DFT results

- RhF adsorbed on Rh(111) precovered with 15.9 Si per nm², 1.01 nm² cell: rev-vdW-DF2 d_min(Rh–Si), adsorbate Rh to surface Si 2.26 angstrom, shortest Rh_ads–Rh_surf distance 3.08 angstrom, r(Rh–F) within the adsorbate 1.92 angstrom
- Rh(CH3C(O)CHC(CH2)O)(acac) adsorbed on Si-terminated MnP-type RhSi(011) (axes b < a < c), acac: acetylacetonate: rev-vdW-DF2 d_min(Rh–Si), adsorbate Rh to surface Si 2.26 angstrom, shortest Rh_ads–Rh_surf distance 2.60 angstrom, d_min(C–Si), adsorbate C to surface Si 1.98 angstrom, d_min(O–Si), adsorbate O to surface Si 1.72 angstrom, d_max(C-C) within the adsorbate 1.50 angstrom, longest Rh-O bond length in the adsorbate 2.30 angstrom